[a thermal average over PBEsol's bands (fitted to HSE06's, with spin-orbit coupling)] ZnBe₃Se₄ [I4̄2m], carriers: holes: HSE06 hole conductivity mass m*_cond = 0.637 m0
[a thermal average over PBEsol's bands (fitted to HSE06's, with spin-orbit coupling)] Ga₂AlP₃ [P6₃mc], carriers: holes: HSE06 hole conductivity mass m*_cond = 0.823 m0
[a thermal average over PBEsol's bands (fitted to HSE06's, with spin-orbit coupling)] WMoTe4 [P-6m2], carriers: holes: HSE06 hole conductivity mass m*_cond = 0.578 m0
[a thermal average over PBEsol's bands (fitted to HSE06's, with spin-orbit coupling)] Ba₂AuBi [Fm3̄m], carriers: holes: HSE06 hole conductivity mass m*_cond = 0.200 m0
[a thermal average over PBEsol's bands (fitted to HSE06's, with spin-orbit coupling)] Sc₄C₃ [I4̄3d]: HSE06 hole conductivity mass m*_cond = 0.235 m0
[a thermal average over PBEsol's bands (fitted to HSE06's, with spin-orbit coupling)] BeTe (beryllium telluride) [F4̄3m], carriers: holes: HSE06 hole conductivity mass m*_cond = 0.398 m0
[a thermal average over PBEsol's bands (fitted to HSE06's, with spin-orbit coupling)] 2H-carborundum [P6₃mc], carriers: both: HSE06 hole conductivity mass m*_cond = 1.179 m0
[a thermal average over PBEsol's bands (fitted to HSE06's, with spin-orbit coupling)] Be₅Te₄S [P2₁]: HSE06 hole conductivity mass m*_cond = 0.532 m0